compound & space group & system & functional & remark & result \\
\hline
Cu-In compound Cu$_3$In & Pm$\bar{3}$m & - & hybrid DFT (HSE06) & doubtful: it includes the strain energy of another functional's geometry & energy of formation -0.03 eV per atom \\
Mn-Fe-Ir-Co compound MnFeIr$_4$Co$_2$ & Pmmm & 2/2 superlattice & DFT-PBEsol & not the ground state; doubtful & net moment 0.59 μB per atom \\
chromium molybdenum phosphide CrMoP$_2$ & P$\bar{3}$m1 & 1/1 superlattice & PBEsol+DMFT & - & largest lasting moment of a d shell in the paramagnet 0.398 μB; largest instantaneous moment of a d shell 1.968 μB; mass enhancement of the quasiparticles 1.317 \\
AgCu2I4 & P-42m & - & WC & doubtful: it includes the strain energy of another functional's geometry & energy of formation -0.31 eV per atom \\